Calculated properties

Within r²SCAN+rVV10, a neutral arsenic monovacancy (V_As) in ScAsS in P4/nmm, #129 is found to have a vacancy-induced Δμ_tot of 0.00 μB.